First-principles data

NbVCl6 (space group I4/mmm, #139) was studied in PBEsol+DMFT (remark: not the ground state), where its highest long-lived on-site d-electron moment in the paramagnetic (PM) phase equals 2.859 μB and its highest instantaneous on-site magnetic moment of the d electrons equals 2.984 μB.
KRb2VO4 (space group I-42m, #121) (at p = 2.5 GPa) was studied in PET-MAD-S 1.6+D3(BJ) (machine-learned potential), where its mean atomic volume equals 18.8 Å³ per atom.